Q: What does r2SCAN + SOC give for Ga2Fe2Y2C (space group C2/m)?
A: The magnetic anisotropy energy density is 0.80 MJ/m³.

Q: What does r2SCAN + SOC give for AlFeV6 (space group Amm2)?
A: The magnetic anisotropy energy density is 0.012 MJ/m³ and the magneto-crystalline anisotropy energy E_MCA is 0.0013 meV per magnetic atom.

Task: estimate the r2SCAN + SOC result for Ir2CrMo (space group Pmm2).
Answer: magnetic anisotropy energy density 1.55 MJ/m³ and magneto-crystalline anisotropy energy E_MCA 0.55 meV per magnetic atom

Task: estimate the r2SCAN + SOC result for PtNi14Ge (space group Amm2).
Answer: magnetic anisotropy energy density 0.25 MJ/m³, magneto-crystalline anisotropy energy E_MCA 0.020 meV per magnetic atom, μ₀H_K 0.98 T, dimensionless magnetic hardness (κ) 0.87 and theoretical (BH)_max 84 kJ/m³